{"formula": "Ir5 Si3", "sg": "#166", "xc": "r2SCAN", "shear modulus [GPa]": 108, "Young's modulus [GPa]": 285}
{"formula": "Al1 Nb1 O3", "sg": "#189", "xc": "r2SCAN", "shear modulus [GPa]": 112, "Young's modulus [GPa]": 284}
{"formula": "Co2 Ge2 Zr1", "sg": "#139", "xc": "r2SCAN", "shear modulus [GPa]": 83, "Young's modulus [GPa]": 210}
{"formula": "barium superoxide", "sg": "#166", "xc": "r²SCAN+rVV10", "shear modulus [GPa]": 18, "Young's modulus [GPa]": 49}
{"formula": "N2 Te1 Zr2", "sg": "#139", "xc": "r²SCAN+rVV10", "shear modulus [GPa]": 45, "Young's modulus [GPa]": 118}
{"formula": "Ac2 B15", "sg": "#166", "xc": "r2SCAN", "shear modulus [GPa]": 138, "Young's modulus [GPa]": 324}
{"formula": "Li1 O23 Sc1 Zr11", "sg": "#1", "xc": "r2SCAN", "shear modulus [GPa]": 90, "Young's modulus [GPa]": 233}
{"formula": "Rb4Ta5W10N20", "sg": "Amm2", "xc": "r2SCAN", "shear modulus [GPa]": 94, "Young's modulus [GPa]": 247}
{"formula": "Cl2 S2 Ta1", "sg": "#12", "xc": "r2SCAN", "shear modulus [GPa]": 13, "Young's modulus [GPa]": 33}
{"formula": "Ni1 P2 S6 Zn1", "sg": "#9", "xc": "r²SCAN+rVV10", "shear modulus [GPa]": 23, "Young's modulus [GPa]": 57}
{"formula": "Rh", "sg": "Cmcm", "experiment": "Rh (Fm-3m): Young's modulus 386.4 GPa (298 K); Rh (fcc, Fm-3m): shear modulus 147 GPa (298 K, annealed)", "xc": "r2SCAN", "shear modulus [GPa]": 122, "Young's modulus [GPa]": 318}
{"formula": "Mg1 O8 Pt1 V2", "sg": "#12", "xc": "r²SCAN+U", "shear modulus [GPa]": 50, "Young's modulus [GPa]": 126}
{"formula": "Ni7 Sn6 Zr6", "sg": "#21", "xc": "r2SCAN", "shear modulus [GPa]": 73, "Young's modulus [GPa]": 186}
{"formula": "Bi2 O15 Zr6", "sg": "#2", "xc": "r2SCAN", "shear modulus [GPa]": 63, "Young's modulus [GPa]": 162}
{"formula": "Cu3 O12 Ru4", "sg": "#204", "xc": "r2SCAN", "shear modulus [GPa]": 109, "Young's modulus [GPa]": 284}
{"formula": "Bi1 F2 O4 Sr1 Ta1", "sg": "#7", "xc": "r²SCAN+rVV10", "shear modulus [GPa]": 49, "Young's modulus [GPa]": 122}
{"formula": "Cu21 S40 Se4 W11", "sg": "#5", "xc": "r2SCAN", "shear modulus [GPa]": 15, "Young's modulus [GPa]": 36}
{"formula": "O40 Sc3 Ta3 Ti10 Zn8", "sg": "#6", "xc": "r2SCAN", "shear modulus [GPa]": 64, "Young's modulus [GPa]": 172}
{"formula": "O8 Ru3 Ti1", "sg": "#71", "xc": "r2SCAN", "shear modulus [GPa]": 102, "Young's modulus [GPa]": 269}
{"formula": "F6 In1 P1", "sg": "#148", "xc": "r2SCAN", "shear modulus [GPa]": 6, "Young's modulus [GPa]": 16}
{"formula": "Cd2 Li6 O6 Pb1", "sg": "#148", "xc": "r2SCAN", "shear modulus [GPa]": 53, "Young's modulus [GPa]": 134}
{"formula": "Ag3 Ga2 Te5", "sg": "#5", "xc": "r2SCAN", "shear modulus [GPa]": 10, "Young's modulus [GPa]": 27}
{"formula": "Mo3 N6 Zr1", "sg": "#31", "xc": "r2SCAN", "shear modulus [GPa]": 180, "Young's modulus [GPa]": 445}
{"formula": "O7 Si3 Tl2", "sg": "#113", "xc": "r2SCAN", "shear modulus [GPa]": 31, "Young's modulus [GPa]": 79}